{"compound": "Zr5Cd2B8", "space_group": "P-3m1", "method": "r2SCAN", "density [g/cm³]": 6.73, "energy above competing phases [meV/atom]": 11, "cohesive energy [eV/atom]": 6.21, "states at Fermi level [per eV per atom]": 0.17}
{"compound": "NaLiMgTe2", "space_group": "P3m1, no. 156", "method": "optB86b-vdW", "density [g/cm³]": 3.68}
{"compound": "Zr3TlC2Sb", "space_group": "P3m1, no. 156", "method": "r2SCAN", "density [g/cm³]": 8.11, "cohesive energy [eV/atom]": 6.00, "states at Fermi level [per eV per atom]": 0.333}
{"compound": "MnN", "space_group": "P63/mmc, no. 194", "method": "r2SCAN", "density [g/cm³]": 6.17, "energy above competing phases [meV/atom]": 90, "cohesive energy [eV/atom]": 4.51, "states at Fermi level [per eV per atom]": 0.20}
{"compound": "La2CoFeO6", "space_group": "R-3", "method": "r2SCAN+U", "density [g/cm³]": 7.01, "energy above competing phases [meV/atom]": -5}
{"compound": "ScPt2", "space_group": "I41/amd, no. 141", "method": "r2SCAN", "density [g/cm³]": 14.78, "energy above competing phases [meV/atom]": -27, "cohesive energy [eV/atom]": 6.33, "states at Fermi level [per eV per atom]": 0.35}
{"compound": "LaNb7Cr16", "space_group": "P-43m, no. 215", "method": "r2SCAN", "density [g/cm³]": 7.50, "energy above competing phases [meV/atom]": 288, "cohesive energy [eV/atom]": 4.08, "states at Fermi level [per eV per atom]": 0.91}
{"compound": "CsAlI4", "space_group": "Pnma, no. 62", "method": "r2SCAN+rVV10", "density [g/cm³]": 3.99, "energy above competing phases [meV/atom]": 22, "cohesive energy [eV/atom]": 2.88}
{"compound": "Zn5Re2N8", "space_group": "P-4, no. 81", "method": "r2SCAN", "density [g/cm³]": 7.03, "energy above competing phases [meV/atom]": 1, "cohesive energy [eV/atom]": 4.19}
{"compound": "La12CuNi5O24", "space_group": "P-1", "method": "r2SCAN+U", "density [g/cm³]": 6.97, "energy above competing phases [meV/atom]": 15}
{"compound": "NbTeBr", "space_group": "C2/m", "method": "r2SCAN+D4", "density [g/cm³]": 6.20, "energy above competing phases [meV/atom]": 7, "states at Fermi level [per eV per atom]": 0.16}
{"compound": "CsNa2CaPt6B2", "space_group": "P6/mmm, no. 191", "method": "r2SCAN", "density [g/cm³]": 10.69, "energy above competing phases [meV/atom]": 59, "cohesive energy [eV/atom]": 4.81, "states at Fermi level [per eV per atom]": 0.31}